DFT results

PtAgCuAl [Pmmm]
functional: GGA-PBEsol
volume: 14.2 Å³/atom

ThCr2Si2-type BaCo<sub>2</sub>As<sub>2</sub>
functional: GGA-PBE
volume: 20.0 Å³/atom